HSE06 gives Re4 Si7 (Cm, no. 8) a theoretical energy gap of 0.37 eV. In experiments on ReSi1.75 (alloy, triclinic, P1), the band gap is 0.12 eV (298 K, indirect, optical measurements).